Computed values

Au on Si's site near the interface of SiO2 on Si0.75Ge0.25(001) strained to Si, Si0.75Ge0.25 side of interface 1, d = 3.6 Å
functional: HISS
remark: one site in one model; shallow levels aren't counted
preferred charge state in the p-type limit (Fermi level at the Si0.75Ge0.25 VBM): 0.00 e
stable charge state for the Fermi level at the Si0.75Ge0.25 conduction band minimum: -1 e